First-principles data

A surface O atom (bonded to 2 Al, and to Al of the adsorbate; accepting an H bond from O; 0.1 Å above the adsorbate-free surface's top heavy atom) beside the adsorbed product of the step O-H* + AlH3(NEtMe2) → O-AlH2(NEtMe2)* + H2 on hydroxylated α-Al2O3(0001) slab carrying 15.3 bridging OH groups per square nanometer of surface (adsorption density 0.73 nm⁻²) was studied in HSE06 ΔSCF on r²SCAN+rVV10 geometries (remark: its lab check passed, but had no case like this; the product may have lower forms), where its core-level O 1s binding energy (from the vacuum level of the adsorbate-free surface, calibrated to one measured line) equals 533.92 eV and its core-level O 1s binding-energy shift (relative to the substrate's own line) equals -0.23 eV.

Within HSE06 on r²SCAN geometries, an O atom (bonded to 3 Ga; 2.01 Å from the defect) at an O vacancy with two H 4.0 and 5.8 Å away (charge +2; as one H on metal and a hydroxyl; the missing O was bonded to 3 Ga; the metals nearest to the vacant site are Ga at 2.1 Å, Ga at 2.2 Å, Ga at 2.6 Å, Ga at 2.8 Å and Ga at 3.0 Å) in amorphous indium gallium oxide with an atomic In:Ga ratio of 1:5 (remark: such values missed their lab check; a learned potential made the glass; includes a lasting rearrangement of the glass) is found to have a quadrupole coupling C_Q of ¹⁷O of 6.48 MHz.